compound	symmetry	method	result
NaMg<sub>4</sub>Ag<sub>5</sub>	No. 123	r2SCAN	D<sub>calc</sub> 5.82 g/cm3; energy relative to competing phases 33 meV/atom; cohesive energy of the solid 2.37 eV atom⁻¹; density of states at the Fermi energy 0.29 per eV per atom
Bi2FeO6	P-1	HSE06	computed energy band gap 2.01 eV